Simulation summary

| formula | system | theory | remark | result |
|---|---|---|---|---|
| β-phase Si3N4 (0001) facet with areal densities [Cl] = 6.0 nm⁻² and [NH] = 6.0 nm⁻² | reaction Ru(dmbd)(CO)3 → Ru(dmbd)(CO)2* + CO (Ru(dmbd)(CO)3 = tricarbonyl(2,3-dimethylbutadiene)ruthenium), surface cell area 1.50 nm², p = 10 Pa | transition-state theory on HSE06-D3(BJ)//r2SCAN+rVV10 | r2SCAN+rVV10 missed its lab check on sticking probabilities | log10 of the site-normalized net reaction rate in s⁻¹ at 150 °C, with competing channels neglected -14.5; log10 of the site-normalized net reaction rate in s⁻¹ at 250 °C, with competing channels neglected -11.8; log10 of the site-normalized net reaction rate in s⁻¹ at 350 °C, with competing channels neglected -9.9; log10 of the site-normalized net reaction rate in s⁻¹ at 450 °C, with competing channels neglected -8.6 |
| wurtzite-structure (B4) CoO(0001) with 5.7 bridging OH per nm², standing in for the native oxide of cobalt | reaction [C6H5N]H* + MoO2Cl2 → [C6H5N]MoOCl2(OH)* at a full inhibitor layer of aniline (bound by aniline + OH* → C6H6N* + H2O; 3.6 per nm²), surface cell area 1.40 nm², p = 10 Pa | transition-state theory on rev-vdW-DF2//r2SCAN+rVV10 | not checked against measurements; an unconfirmed saddle; its electronic state is in doubt; other bonds change too; the product can fall back, so it assumes a further step that takes 1 s; this method nearly closes the oxide's gap; with estimated vibrations | log10 of the site-normalized net reaction rate in s⁻¹ at 250 °C, with competing channels neglected -9.5; log10 of the site-normalized net reaction rate in s⁻¹ at 400 °C, with competing channels neglected -6.6; log10 of the site-normalized net reaction rate in s⁻¹ at 550 °C, with competing channels neglected -7.5 |
| amorphous SiO2 with 4.1 OH per nm² | reaction [C8H17O3P]H* + HfCl4 → [C8H17O3P]HfCl3* + HCl at a full inhibitor layer of octylphosphonic acid (bound by OctPO3H2 + OH* → PC8H18O3* + H2O; 4.1 per nm²), 1.45 nm² cell, gas at 10 Pa | transition-state theory on optB88-vdW//r2SCAN+rVV10 | not checked against measurements; a chelated product may be lower; a higher saddle may lie on the way; from a constrained structure, not a true saddle; one patch of a glass that a learned potential made; the separated products may be too high; the slab has a lower form; the top may be a constrained point on the way into the layer; with estimated vibrations | log10 of the site-normalized net reaction rate in s⁻¹ at 150 °C, with competing channels neglected -0.7; log10 of the site-normalized net reaction rate in s⁻¹ at 250 °C, with competing channels neglected -0.7; log10 of the site-normalized net reaction rate in s⁻¹ at 350 °C, with competing channels neglected -0.6 |
| bare Cu(111) | reaction [C6H13S]* + Ru(tmm)(CO)3 → [C6H13S]Ru(tmm)(CO)2* + CO (Ru(tmm)(CO)3 = tricarbonyl(trimethylenemethane)ruthenium) at a full inhibitor layer of hexanethiol (bound by HexSH → C6H13S* + ½ H2; 6.1 per nm²), 1.48 nm² cell, gas at 10 Pa | transition-state theory on optB88-vdW//r2SCAN+rVV10 | not checked against measurements; a structure isn't fully relaxed; from a constrained structure, not a true saddle; its electronic state is in doubt; the final products' energy is unknown; with estimated vibrations | log10 of the site-normalized net reaction rate in s⁻¹ at 150 °C, with competing channels neglected -112.8; log10 of the site-normalized net reaction rate in s⁻¹ at 250 °C, with competing channels neglected -91.4; log10 of the site-normalized net reaction rate in s⁻¹ at 350 °C, with competing channels neglected -76.9 |
| bare Ru(0001) | reaction [C6H5N]H* + Ru(acac)3 → [C6H5N]Ru(acac)2* + Hacac (Ru(acac)3 = tris(acetylacetonato)ruthenium) at a full inhibitor layer of aniline (bound by aniline → C6H6N* + ½ H2; 1.9 per nm²), 1.57 nm² cell, gas at 10 Pa | transition-state theory on optB88-vdW//r2SCAN+rVV10 | not checked against measurements; the top may be a constrained point on the way into the layer; with estimated vibrations | log10 of the site-normalized net reaction rate in s⁻¹ at 150 °C, with competing channels neglected 0.9; log10 of the site-normalized net reaction rate in s⁻¹ at 250 °C, with competing channels neglected -0.7; log10 of the site-normalized net reaction rate in s⁻¹ at 350 °C, with competing channels neglected -1.7 |
| bare Mo(110) | reaction MoO2Cl2 → MoO2Cl* + Cl* at a full inhibitor layer of CF3C2H4SH (bound by CF3C2H4SH → C3H4SF3* + ½ H2; 5.9 per nm²), 1.54 nm² cell, gas at 10 Pa | transition-state theory on optB88-vdW//r2SCAN+rVV10 | not checked against measurements; from a constrained structure, not a true saddle; its electronic state is in doubt; the inhibitors move aside, over an unknown barrier; the rate leaves out the wait in a deeper state, so may be far too fast; the top may be a constrained point on the way into the layer; with estimated vibrations | log10 of the site-normalized net reaction rate in s⁻¹ at 250 °C, with competing channels neglected -30.1; log10 of the site-normalized net reaction rate in s⁻¹ at 400 °C, with competing channels neglected -23.5; log10 of the site-normalized net reaction rate in s⁻¹ at 550 °C, with competing channels neglected -19.3 |
| clean W(110) surface | reaction WF6 → WF5* + F* at a full inhibitor layer of aniline (bound by aniline → C6H6N* + ½ H2; 2.7 per nm²), less one molecule per cell,, surface cell area 1.48 nm², p = 10 Pa | transition-state theory on r2SCAN+rVV10 | not checked against measurements; the product can fall back, so it assumes a further step that takes 1 s; with estimated vibrations | log10 of the site-normalized net reaction rate in s⁻¹ at 250 °C, with competing channels neglected 1.0; log10 of the site-normalized net reaction rate in s⁻¹ at 400 °C, with competing channels neglected 1.0; log10 of the site-normalized net reaction rate in s⁻¹ at 550 °C, with competing channels neglected 1.0 |
| non-crystalline HfO2 with 6.7 surface OH groups per square nanometer | reaction [CHO2]* + Hf(NMe2)4 → NMe2* + [CHO2]Hf(NMe2)3* (Hf(NMe2)4 = tetrakis(dimethylamido)hafnium) at a full inhibitor layer of HCOOH (bound by HCOOH + OH* → CHO2* + H2O; 6.7 per nm²), less one molecule per cell,, surface cell area 1.19 nm², p = 10 Pa | transition-state theory on ωB97M-V//r2SCAN+rVV10 | not checked against measurements; from a constrained structure, not a true saddle; one patch of a glass that a learned potential made; the product can fall back, so it assumes a further step that takes 1 s; with estimated vibrations | log10 of the site-normalized net reaction rate in s⁻¹ at 250 °C, with competing channels neglected -4.8; log10 of the site-normalized net reaction rate in s⁻¹ at 350 °C, with competing channels neglected -7.4 |
| O-terminated TiN(111) with 1 ML O on the sites of the next N layer and H on 1/3 of the O atoms | reaction C5H13O3Si* + H2O → C5H14O3Si + OH* at a full inhibitor layer of trimethoxy(propyl)silane (bound by Si(nPr)(OMe)3 + H* → SiC5H13O2* + CH4O; 1.8 per nm²), surface cell area 1.62 nm², p = 10 Pa | transition-state theory on r2SCAN+rVV10 | this method missed its lab check on layers' densities and losses; a higher saddle may lie on the way | log10 of the site-normalized net reaction rate in s⁻¹ at 150 °C, with competing channels neglected -20.0; log10 of the site-normalized net reaction rate in s⁻¹ at 250 °C, with competing channels neglected -15.9; log10 of the site-normalized net reaction rate in s⁻¹ at 350 °C, with competing channels neglected -13.2; log10 of the site-normalized net reaction rate in s⁻¹ at 450 °C, with competing channels neglected -11.1 |
| bare tetragonal W2N(001), of the β-Mo2N type | reaction MoO2Cl2 → MoO2Cl* + Cl* at a full inhibitor layer of (dimethylamino)trimethylsilane (bound by SiMe3(NMe2) → SiC5H14N* + ½ H2; 2.0 per nm²), 1.46 nm² cell, gas at 10 Pa | transition-state theory on optB88-vdW//r2SCAN+rVV10 | not checked against measurements; from a constrained structure, not a true saddle; its electronic state is in doubt; the product can fall back, so it assumes a further step that takes 1 s; the slab has a lower form; with estimated vibrations | log10 of the site-normalized net reaction rate in s⁻¹ at 250 °C, with competing channels neglected -0.8; log10 of the site-normalized net reaction rate in s⁻¹ at 400 °C, with competing channels neglected -0.5; log10 of the site-normalized net reaction rate in s⁻¹ at 550 °C, with competing channels neglected -0.2 |
| non-crystalline Al2O3 with 7.2 surface OH groups per square nanometer | reaction [C2H3O2]* + MoO2(acac)2 → acac* + [C2H3O2]MoO2(acac)* (MoO2(acac)2 = bis(acetylacetonato)dioxomolybdenum) at a full inhibitor layer of acetic acid (bound by AcOH + OH* → C2H3O2* + H2O; 5.4 per nm²), surface cell area 1.11 nm², p = 10 Pa | transition-state theory on optB88-vdW//r2SCAN+rVV10 | not checked against measurements; a higher saddle may lie on the way; crowded by its periodic images; from a constrained structure, not a true saddle; one patch of a glass that a learned potential made; the product can fall back, so it assumes a further step that takes 1 s; the reference layer relaxed to a lower form; the slab has a lower form; with estimated vibrations | log10 of the site-normalized net reaction rate in s⁻¹ at 150 °C, with competing channels neglected -24.5; log10 of the site-normalized net reaction rate in s⁻¹ at 250 °C, with competing channels neglected -20.7; log10 of the site-normalized net reaction rate in s⁻¹ at 350 °C, with competing channels neglected -19.0 |
| (0001) facet of hexagonal La2O3 bearing 10.0 hydroxyl (OH) groups per square nanometer | reaction O-H* + MoCl5 → O-MoCl4* + HCl at a full inhibitor layer of aniline (bound by aniline + OH* → C6H6N* + H2O; 3.3 per nm²), surface cell area 1.20 nm², p = 10 Pa | transition-state theory on r2SCAN+rVV10 | not checked against measurements; a surface atom is drawn up, over an unknown barrier; from a constrained structure, not a true saddle; other bonds change too; the adsorbed precursor is ionized, so this holds only at about one per cell; the reference layer relaxed to a lower form; the slab has a lower form; the surface has many forms, and lower ones may exist; the true top may be higher; with estimated vibrations | log10 of the site-normalized net reaction rate in s⁻¹ at 250 °C, with competing channels neglected -3.2; log10 of the site-normalized net reaction rate in s⁻¹ at 400 °C, with competing channels neglected -2.8; log10 of the site-normalized net reaction rate in s⁻¹ at 550 °C, with competing channels neglected -2.6 |